α-SnO, Crᵢ | r²SCAN+rVV10 | Cr–O nearest-neighbour bond length for charge +1: 1.94 angstrom
reaction RuF(CO)(g) + e⁻ → Ru(CO)⁺(g) + F(g) + 2e⁻ | r²SCAN-D4//ωB97X-D3(BJ) (remark: not checked against measurements) | thermochemical reaction threshold ΔE(0 K): 12.22 eV
gas-phase dissociative ionization e⁻ + GeMeBr3 → GeMeBr2 + Br⁺ + 2 e⁻ | r²SCAN-D4//ωB97X-D3(BJ) (remark: not checked against measurements) | thermochemical reaction threshold ΔE(0 K): 15.11 eV
diamond cubic Si (Fd-3m), Sn on Si's site next to interstitial Fe, charge +1, spin 3/2, about C2v symmetry, nucleus: Si with 4 Si at 2.35 to 2.36 Å, 4.77 Å from the atom with the most spin, mean of 2 alike | DD-PBE0 on HSE06 geometries | integrated spin magnetization in the atom's Voronoi volume: 0.001 electrons
glassy TiO₂, one Ar atom, at one cell's bottleneck, centred 1.37 Å from the nearest atom of the undisturbed glass, closest contact Ar to O 2.49 Å, at the transition state | r²SCAN+rVV10 (remark: a learned potential made the glass; bonds of the glass change; what the saddle joins is unconfirmed; the barrier is only a lower bound for its path; a lower path may be missing; the top is approximate, as no saddle converged) | Bader charge on Ar: 0.00 e | maximum displacement d_max of any glass atom: 1.88 angstrom | glass strain energy: 3.41 eV | residual deformation energy of the host after guest removal: 1.05 eV
reaction RuCl₂(CO)₃* → RuCl(CO)₃* + Cl* on Ru/Si-terminated CsCl-type RuSi(110) | RPBE//rev-vdW-DF2 | forward activation barrier from the adsorbed reactant: 0.19 eV | apparent activation barrier, referenced to the gas-phase reactant: -0.99 eV
the transition state of the gas-phase oxidative addition MoI4 + SiH4 → MoH(SiH3)I4, singlet path | ωB97X-D3(BJ) | modulus of the imaginary frequency ω‡: 33 cm^-1 | net charge of the first reactant fragment from Hirshfeld population analysis: 0.11 e
CO₂ on clean TiN(100), coverage 0.86 per nm², intact | rev-vdW-DF2 | shortest interfacial C-N bond, adsorbate C to substrate N: 1.41 angstrom
a-Si₃N₄ with 4.3 NH₂/nm² and 4.3 NH/nm², reaction NH2* + EtSH → SEt* + NH3 (EtSH = ethanethiol), 1.16 nm² cell | rev-vdW-DF2//r²SCAN+rVV10 (remark: r2SCAN+rVV10 missed its lab check on barriers; its edge-sharing tetrahedra may be unusually reactive; one patch of a glass that a learned potential made; the slab has a lower form) | activation barrier from the adsorbed state: 1.01 eV | ETS − E(separated reactants): 0.39 eV
β-SiC, C_Si–O_C complex, in its lowest form at each charge | DFT-r2SCAN (remark: not checked against measurements) | double donor level (2+/+) above Ev: 0.88 eV | ∂(ε(+2/+1) − E_VBM)/∂P: 3 meV/GPa | pressure derivative of the (+2/+1) level depth below the conduction-band minimum: -6 meV/GPa
rutile GeO₂ (No. 136), N_O–V_O complex, charge +2, spin 1/2, about C2v symmetry, nucleus: Ge with 4 O at 1.76 to 1.88 Å and 1 N at 1.86 Å, 1.86 Å from the atom with the most spin, mean of 2 alike | DD-PBE0 on HSE06 geometries (remark: the isotropic part lacks core polarization) | a_iso(⁷³Ge): 22.3 MHz | ⁷³Ge dipolar hyperfine constant T (A∥ = a_iso + 2T): 0.49 MHz
HI(ads) + O(ads) → OH(ads) + I(ads) on Al-terminated Al₃Ti(110) | rev-vdW-DF2 (remark: this method missed its lab check; the top lies below the separated reactants or products) | transition-state energy relative to the separately adsorbed reactants: -0.01 eV
CH₃CCHCCH₂(ads) → CH₂CCHCCH₂(ads) + H(ads) on NiSi(111) with mixed Ni/Si termination | harmonic transition-state theory on rev-vdW-DF2 (remark: this method missed its lab check on barriers) | log10 of the forward rate constant in s⁻¹ at 200 °C: 2.8 | log10 of the forward rate constant in s⁻¹ at 300 °C: 4.5 | log10 of the forward rate constant in s⁻¹ at 400 °C: 5.7 | log10 of the site-normalized backward rate constant in s⁻¹ at unit coverages, 300 °C: 3.4
gaseous AlMe2(OAc), name: (acetato)dimethylaluminium | ωB97X-D3(BJ) | ZPE: 3.377 eV
W (No. 229), [11̄0] step on the (110) surface, unreconstructed, one layer high, from the vicinal (5 5 -2) surface with terraces 7.9 Å wide, for the W atom with 13 neighbours within 3.28 Å | DFT-PBEsol | displacement u⊥ from the bulk lattice site (normal to the vicinal plane, positive outwards): 0.08 angstrom | average bond length change relative to bulk: -0.5 % | centre of the occupied d band (εd − EF): -2.85 eV
Li4Sr3Sb4 (Immm), r2SCAN structure, axes a < b < c | r²SCAN with spin–orbit coupling (remark: without dispersion, so weakly bound layers or chains may lie too far apart) | ballistic-limit conductance per cross-sectional area, current crossing the (001) plane: 0.0214 ×10¹⁵ S/m² | ballistic-limit conductance per cross-sectional area, current crossing the (100) plane: 0.0484 ×10¹⁵ S/m² | ballistic-limit conductance per cross-sectional area, current crossing the (010) plane: 0.0798 ×10¹⁵ S/m² | ballistic-limit conductance per cross-sectional area, current crossing the (110) plane: 0.0613 ×10¹⁵ S/m² | ballistic-limit conductance per cross-sectional area, current crossing the (101) plane: 0.0468 ×10¹⁵ S/m² | ballistic-limit conductance per cross-sectional area, current crossing the (011) plane: 0.0732 ×10¹⁵ S/m²
wurtzite InN (No. 186), F_N, charge +2, no free-carrier scattering, 1e20 defects/cm³, averaged over directions | r²SCAN + T-matrix and Boltzmann transport (remark: this method missed its lab check on dopants that give free carriers; the defect's scattering is probably a little low) | κL reduction at room temperature: 53 % | increase in thermal resistivity at room temperature: 9.8 m K/kW
bare Pt(111) slab, reaction HfCpCl3 → C5H4Cl3Hf* + H* (by C-H scission; HfCpCl3 = trichloro(cyclopentadienyl)hafnium), 1.07 nm² cell | RPBE//r²SCAN+rVV10 (remark: r2SCAN+rVV10 missed its lab check on barriers; its electronic state is in doubt) | activation barrier from the adsorbed state: 0.84 eV | ETS − E(separated reactants): 1.48 eV
Zn–Ir pair (neutral atoms, isolated), lowest electronic state found, classical scattering by the repulsive part of the potential, by centre-of-mass energy | scalar-relativistic PBE0 (remark: not checked against measurements) | cross section for momentum transfer at an energy of 100 eV: 4.44 Å² | cross section for momentum transfer at an energy of 300 eV: 2.86 Å² | cross section for momentum transfer at an energy of 1000 eV: 1.64 Å² | cross section for momentum transfer at an energy of 3000 eV: 0.929 Å²
MgF2(110), ligand transfer F* + BCl3 → Cl* + BFCl2, which hands Cl to a top Mg atom (originally bonded to 5 F), 1.58 nm² cell | RPBE//r²SCAN+rVV10 (remark: r2SCAN+rVV10 missed its lab check on barriers; a higher saddle may lie on the way; no saddle was found; the ligand ends on another atom) | highest overall barrier between any state and a later state, with the desorption step counted: 0.25 eV
CF2 adsorbed on α-cristobalite SiO2(101) with 2.4 OSiMe3 and 2.4 OH per nm², coverage 0.61 per nm², reacted: CHF2 (with H from the surface, on C) | ωB97M-V//r²SCAN+rVV10 (remark: not checked against measurements; one of several forms of this termination; other products may be lower) | reactive adsorption energy from the gas (negative if exothermic): -2.67 eV
single Au atom on freestanding monolayer 1H-WSe₂ with a V_W defect | HSE06+rVV10 on r²SCAN+rVV10 geometries (remark: not checked against measurements; from below, a trap on the path costs more to leave; leaving the opening costs more) | permeation barrier through the sheet from the upper side, relative to the adsorption site where the atom lands: 0.02 eV | through-layer migration barrier for an atom landing on the lower face, relative to its landing site: 0.02 eV
Mn–Zr pair (neutral atoms, isolated), lowest electronic state found, spin-unrestricted | scalar-relativistic r²SCAN | ⟨S²⟩ value at R = 1.2 Å: 0.75 | ⟨S²⟩ value at R = 1.3 Å: 0.75 | ⟨S²⟩ value at R = 1.4 Å: 0.75 | ⟨S²⟩ value at R = 1.5 Å: 0.75 | ⟨S²⟩ value at R = 1.6 Å: 0.76 | ⟨S²⟩ value at R = 1.8 Å: 1.65
bare Ru(0001) slab, reaction [C5H6O2]H* + RuCp2 → [C5H6O2]Ru(C5H5)* + CpH (RuCp2 = bis(cyclopentadienyl)ruthenium) at a full inhibitor layer of acetylacetone (enol) (bound by Hacac → C5H7O2* + ½ H2; 2.5 per nm²), less one molecule per cell,, 1.57 nm² cell, gas at 10 Pa | transition-state theory on rev-vdW-DF2//r²SCAN+rVV10 (remark: not checked against measurements; from a constrained structure, not a true saddle; with estimated vibrations) | common logarithm of the net per-site reaction rate in s⁻¹ at 150 °C, competition from other reactions ignored: -2.8 | common logarithm of the net per-site reaction rate in s⁻¹ at 250 °C, competition from other reactions ignored: -2.3 | common logarithm of the net per-site reaction rate in s⁻¹ at 350 °C, competition from other reactions ignored: -2.0